Simulation summary

B2GP-PLYP-D3(BJ)//ωB97X-D3(BJ) run on gaseous MoCp⁺, triplet, cation of: (cyclopentadienyl)molybdenum (remark: the singlet is spin-contaminated, so the true gap is probably about twice this) finished: Eel(S = 0) − Eel(S = 1) = 0.32 eV
B2GP-PLYP-D3(BJ)//ωB97X-D3(BJ) run on gaseous MoCl5(NMe3)⁻, triplet, anion of: pentachloro(trimethylamine)molybdenum (remark: the singlet is spin-contaminated, so the true gap is probably about twice this) finished: Eel(S = 0) − Eel(S = 1) = 0.37 eV